Computed values

Q: What does transition-state theory on HSE06-D3(BJ)//r²SCAN+rVV10 give for the reaction Hf(NMe2)4 → Hf(NMe2)3* + NMe2* (Hf(NMe2)4 = tetrakis(dimethylamido)hafnium) at a full inhibitor layer of (dimethylamino)trimethylsilane (bound by SiMe3(NMe2) + H* → SiC3H9* + C2H7N; 3.1 per nm²) on hydroxyl-covered (-111) face of monoclinic-phase HfO2 with 2.3 singly coordinated and 2.3 bridging OH species per nm² (1.31 nm² slab cell, gas phase at 10 Pa) (remark: not checked against measurements; from a constrained structure, not a true saddle; the final products' energy is unknown; with estimated vibrations)?
A: The lg(r_net / s⁻¹) per site, competing pathways excluded, T = 150 °C is -57.3, the lg(r_net / s⁻¹) per site, competing pathways excluded, T = 250 °C is -48.0 and the lg(r_net / s⁻¹) per site, competing pathways excluded, T = 350 °C is -41.7.

Q: What does transition-state theory on optB88-vdW//r²SCAN+rVV10 give for the reaction Ta(NtBu)(NMe2)3 → C10H26N4Ta* + H* (by C-H scission; Ta(NtBu)(NMe2)3 = (tert-butylimido)tris(dimethylamido)tantalum) at a full inhibitor layer of aniline (bound by aniline → C6H6N* + ½ H2; 2.7 per nm²), less one molecule per cell, on clean (110) surface of tungsten (1.48 nm² slab cell, gas phase at 10 Pa) (remark: not checked against measurements; assumes that the H is carried off; its electronic state is in doubt; with estimated vibrations)?
A: The lg(r_net / s⁻¹) per site, competing pathways excluded, T = 150 °C is 1.2, the lg(r_net / s⁻¹) per site, competing pathways excluded, T = 250 °C is -0.3 and the lg(r_net / s⁻¹) per site, competing pathways excluded, T = 350 °C is -1.3.

Task: estimate the transition-state theory on rev-vdW-DF2//r²SCAN+rVV10 result for the reaction O-H* + MoO2Cl2 → O-MoO2Cl* + HCl at a full inhibitor layer of trimethoxy(propyl)silane (bound by Si(nPr)(OMe)3 + H* → SiC5H13O2* + CH4O; 2.0 per nm²), less one molecule per cell, on native oxide of tungsten, modeled as amorphous WO3 with 4.1 OH per nm² (1.46 nm² slab cell, gas phase at 10 Pa) (remark: not checked against measurements; from a constrained structure, not a true saddle; one patch of a glass that a learned potential made; the separated products may be too high; with estimated vibrations).
Answer: lg(r_net / s⁻¹) per site, competing pathways excluded, T = 250 °C 2.0, lg(r_net / s⁻¹) per site, competing pathways excluded, T = 400 °C 1.4 and lg(r_net / s⁻¹) per site, competing pathways excluded, T = 550 °C 1.1

Q: What does transition-state theory on rev-vdW-DF2//r²SCAN+rVV10 give for the reaction [C6H6N]* + Ru(EtCp)(dmpd) → dmpd* + [C6H6N]Ru(EtCp) (Ru(EtCp)(dmpd) = (2,4-dimethylpentadienyl)(ethylcyclopentadienyl)ruthenium) at a full inhibitor layer of aniline (bound by aniline → C6H6N* + ½ H2; 5.4 per nm²), less one molecule per cell, on clean (111) surface of copper (1.48 nm² slab cell, gas phase at 10 Pa) (remark: not checked against measurements; a higher saddle may lie on the way; a surface atom is drawn up, over an unknown barrier; no saddle was found; the products lie above the transition state; with estimated vibrations)?
A: The lg(r_net / s⁻¹) per site, competing pathways excluded, T = 150 °C is -45.6, the lg(r_net / s⁻¹) per site, competing pathways excluded, T = 250 °C is -36.6 and the lg(r_net / s⁻¹) per site, competing pathways excluded, T = 350 °C is -30.4.

Q: What does transition-state theory on ωB97M-V//r²SCAN+rVV10 give for the reaction OMe* + RuO4 → RuO4(OMe)* (bound by one of its O in the place of that OMe) on α-cristobalite SiO2(101) with 4.9 OCH3 per nm² (1.63 nm² cell, gas at 10 Pa) (remark: r2SCAN+rVV10 missed its lab check on sticking probabilities; its electronic state is in doubt; the product can fall back, so it assumes a further step that takes 1 s; with estimated vibrations)?
A: The lg(r_net / s⁻¹) per site, competing pathways excluded, T = 150 °C is -25.4, the lg(r_net / s⁻¹) per site, competing pathways excluded, T = 250 °C is -23.2, the lg(r_net / s⁻¹) per site, competing pathways excluded, T = 350 °C is -21.6 and the lg(r_net / s⁻¹) per site, competing pathways excluded, T = 450 °C is -20.5.

Task: estimate the transition-state theory on rev-vdW-DF2//r²SCAN+rVV10 result for the reaction Ru(chd)(CO)3 → Ru(chd)(CO)2* + CO* (Ru(chd)(CO)3 = tricarbonyl(1,3-cyclohexadiene)ruthenium) at a full inhibitor layer of 3-hexyne (bound by hexyne → C6H9* + ½ H2; 2.8 per nm²) on clean TiN(100) (1.78 nm² slab cell, gas phase at 10 Pa) (remark: not checked against measurements; from a constrained structure, not a true saddle; the product can fall back, so it assumes a further step that takes 1 s; with estimated vibrations).
Answer: lg(r_net / s⁻¹) per site, competing pathways excluded, T = 150 °C -25.0, lg(r_net / s⁻¹) per site, competing pathways excluded, T = 250 °C -23.1 and lg(r_net / s⁻¹) per site, competing pathways excluded, T = 350 °C -21.9

Task: estimate the transition-state theory on optB88-vdW//r²SCAN+rVV10 result for the reaction Ru(tmm)(CO)3 → C7H5O3Ru* + H* (by C-H scission; Ru(tmm)(CO)3 = tricarbonyl(trimethylenemethane)ruthenium) at a full inhibitor layer of 1-hexene (bound by BuCHCH2 → C6H11* + ½ H2; 4.4 per nm²) on clean (0001) surface of ruthenium (1.57 nm² slab cell, gas phase at 10 Pa) (remark: not checked against measurements; an unconfirmed saddle; assumes that the H is carried off; the inhibitors move aside, over an unknown barrier; with estimated vibrations).
Answer: lg(r_net / s⁻¹) per site, competing pathways excluded, T = 150 °C -19.5, lg(r_net / s⁻¹) per site, competing pathways excluded, T = 250 °C -16.0 and lg(r_net / s⁻¹) per site, competing pathways excluded, T = 350 °C -13.6